Computed values

With GFN1-xTB (tight binding), we obtain for a two-dimensional (2D) nanosheet of ZrS<sub>2</sub> a lowest optical phonon frequency at Γ (imaginary shown as negative) of 164.1 cm^-1.

Calculations on In3AsSb2 [I-4m2] with PBEsol+D3(BJ) (remark: without LO-TO splitting) yield a highest Γ-point phonon frequency of 207 cm^-1.

With PBEsol, we obtain for trigonal In<sub>2</sub>GaP<sub>3</sub> [P3m1] a m<sub>h</sub>* (harmonic average over directions) of 0.141 m_0.

Calculations on tetragonal TaWSe<sub>8</sub> [P422] with PBE yield a lowest optical phonon frequency at Γ (imaginary shown as negative) of -88.27 cm^-1.

Calculations on monoclinic Hf<sub>3</sub>Nb<sub>3</sub>CrN<sub>7</sub> [Cm] (under biaxial strain of +1.5% in the (010) plane, other dimensions fixed) with PBE yield an average DOS within approximately ±0.4 eV of the Fermi level of 0.336 states/eV per atom.

Calculations on a two-dimensional (2D) nanosheet of SnVS<sub>4</sub> with r²SCAN yield a magnetic moment of 0.17 μ_B/atom.

Calculations on rhombohedral La<sub>2</sub>CoNiTe<sub>6</sub> [R-3] with MACE-MPA-0 (machine-learned potential) yield a lowest optical phonon frequency at Γ (imaginary shown as negative) of 52.29 cm^-1.

Calculations on monoclinic ordered Mg<sub>0.125</sub>Zn<sub>0.875</sub>O [Pm] (uniaxial [010] strain of +1.6%, laterally clamped) with PBE yield an electron band mass of 0.17 m_0.

With PET-MAD-S 1.6+D3(BJ) (machine-learned potential), we obtain for rhombohedral ordered Mg<sub>0.4</sub>Cd<sub>0.4</sub>Hg<sub>0.2</sub>S [R3m] (uniaxial strain ε = -0.75% along [0001]) a mean atomic volume of 24.0 Å3/atom.

Calculations on monoclinic ordered Sn<sub>0.25</sub>Si<sub>0.75</sub>O<sub>2</sub> [C2/m] with PBE yield a m<sub>h</sub>* (harmonic average over directions) of 1.370 m_0.

Calculations on β-NbPO<sub>5</sub> [Pnma] (uniaxial strain ε = +1% along [100]) with PBEsol yield an elastic strain energy of 0.742 meV/atom and a uniaxial stress (tension positive) of 1.770 GPa.

With PET-OMat-S (machine-learned potential), we obtain for orthorhombic HfVO<sub>4</sub> [Pmn2<sub>1</sub>] a K<sub>0</sub> of 150 GPa.

Calculations on rhombohedral SrHgF<sub>3</sub> [R3c] with PET-MAD-S 1.6 (machine-learned potential) (remark: without LO-TO splitting) yield a highest Γ-point phonon frequency of 373 cm^-1.

With PBEsol, we obtain for rhombohedral AgTlSe<sub>2</sub> [R3m] an average DOS within approximately ±0.2 eV of the Fermi level of 0.289 states/eV per atom, an average band velocity magnitude at E<sub>F</sub> of 3.344 10⁵ m/s and a relative energy E<sub>rel</sub> (reference: P3m1 structure) of -10.76 meV/atom.

With PBE, we obtain for hexagonal LuIn<sub>2</sub>Bi<sub>2</sub>As [P-6m2] an average DOS within approximately ±0.2 eV of the Fermi level of 0.053 states/eV per atom.

With PET-OMat-S+D3(BJ) (machine-learned potential), we obtain for monoclinic ordered Sn<sub>0.25</sub>Si<sub>0.25</sub>Ge<sub>0.5</sub> [Cm] (uniaxial strain ε = +2% along [100]) an elastic strain energy of 3.125 meV/atom and a uniaxial stress (tension positive) of 2.010 GPa.

With PBE+D3(BJ), we obtain for InGaAlP3 [Imm2] (+1% biaxial strain in the (001) plane) an elastic strain energy of 1.493 meV/atom and a mean in-plane stress (negative in compression) of 1.118 GPa.

With MACE-MPA-0 (machine-learned potential), we obtain for monoclinic ZnSnSi<sub>2</sub>O<sub>7</sub> [C2] (remark: without LO-TO splitting) a highest Γ-point phonon frequency of 1094 cm^-1.

With PBE+D3(BJ), we obtain for hexagonal ordered W<sub>0.25</sub>Mo<sub>0.75</sub>S<sub>2</sub> [P-6m2] ((0001) biaxial strain, ε = -2%) an electron band mass of 0.50 m_0.

With PBEsol, we obtain for orthorhombic Na<sub>3</sub>AgS<sub>2</sub> [Ibam] ((001) biaxial strain, ε = +1%) (remark: doubtful) a m<sub>h</sub>* (harmonic average over directions) of 1.238 m_0.

With optB86b-vdW, we obtain for H-phase Ti<sub>2</sub>CS (remark: doubtful: it includes the strain energy of another functional's geometry) an enthalpy of formation of -1.42 eV/atom.

Calculations on tetragonal ordered PbS<sub>0.2</sub>Se<sub>0.8</sub> [I4/mmm] (under biaxial strain of -2.25% in the (110) plane, other dimensions fixed) with PBE yield a calculated E<sub>g</sub> of 0.17 eV.

With PBE+D3(BJ), we obtain for CdHgCl4 [P-4m2] a lowest optical phonon frequency at Γ (imaginary shown as negative) of 10.19 cm^-1 and a mean electronic dielectric constant ε<sub>∞</sub> of 4.170.

With LDA, we obtain for monoclinic ordered W<sub>0.75</sub>Mo<sub>0.25</sub>S<sub>0.5</sub>Te<sub>1.5</sub> [Pm] (at a pressure of 1 GPa) an average DOS within approximately ±0.4 eV of the Fermi level of 0.324 states/eV per atom.